Calculated properties

Q: What does r2SCAN meta-GGA give for a neutral Y vacancy in YSc2ZrSb2 (I4mm) (30-atom cell)?
A: The mean radial displacement of the defect's first coordination shell (positive outward) is -0.067 Å and the greatest distance moved by any host atom is 0.115 Å.

Task: estimate the HSE06 hybrid DFT result for BaCaCuO3 (C2/m, #12) (remark: doubtful: it includes the strain energy of another functional's geometry).
Answer: formation energy -2.02 eV atom⁻¹

Q: What does r2SCAN meta-GGA give for a (100)-oriented surface of CaAuAl (P4/nmm, #129) (15.0 Å film)?
A: The average nearest-neighbor distance is 2.761 Å, the separation of the film's two opposite outermost atomic planes is 12.86 Å and the shortest interatomic contact is 2.527 Å.

Task: estimate the HISS result for Ga4AlP4As (I-4m2, #119).
Answer: theoretical widest gap in the density of states around E_F 2.383 eV and theoretical ε(lowest unoccupied) − ε(highest occupied) 2.383 eV

Task: estimate the SOGGA11 result for Al2SnI2Br4 (P1, #1).
Answer: electron effective mass m* 1.76 mₑ

Task: estimate the DFT (PBEsol) result for a neutral O vacancy (site 2 of 2) in NaZnSO4F (C2/c) (32-atom cell, from the pure elements).
Answer: E_f 2.81 eV

Q: What does AM05 give for Si substituting for Au in AuIn2 (Fm-3m) (1 in 8) (remark: doubtful: it includes the strain energy of another functional's geometry)?
A: The ΔE_sub is 1.21 eV.

Q: What does MS1 give for neutral Ti on the Mg site in MgTiCu4 (P4/mmm, #123) (24-atom cell, from the pure elements) (remark: doubtful: it includes the strain energy of another functional's geometry)?
A: The E_f is -0.35 eV.

Task: estimate the vdW-DF result for a (110)-oriented surface of Zr3RuO (Cmcm, #63) (12.6 Å film).
Answer: theoretical bandgap 0.00 eV

Task: estimate the DFT (PBEsol) result for Ni3Cu3Al2 (P3m1, #156).
Answer: formation energy -0.05 eV atom⁻¹

Q: What does HSE06 hybrid DFT give for a neutral vacant Se site in CuMnSeTe (Cm, #8) (32-atom cell, from the pure elements) (remark: doubtful: it includes the strain energy of another functional's geometry)?
A: The E_f is 2.03 eV.

Task: estimate the r2SCAN meta-GGA result for a (11-20)-oriented surface of SrNi2Ge (R-3m, #166) (8.2 Å film).
Answer: vacuum work function 3.42 eV